| crystal | space group | system | method | result |
|---|---|---|---|---|
| CoNiSi4 | R-3m | -0.8% uniaxial strain along [0001] | GGA-PBE | density of states within about 0.4 eV of the Fermi level 0.216 states/eV per atom; energy relative to the unstrained cell 0.739 meV/atom; uniaxial stress, positive in tension -2.209 GPa |
| TiMo2ReTe8 | P-6m2 | - | DFT-LDA | density of states within about 0.4 eV of the Fermi level 0.434 states/eV per atom |